First-principles data

Within HSE06+D3(BJ), trigonal TePI in P3m1, #156 is found to have a calculated band-gap energy of 1.20 eV.

PdZnSb2 in P-3m1 was studied in vdW-DF2, where its calculated band-gap energy equals 0.00 eV.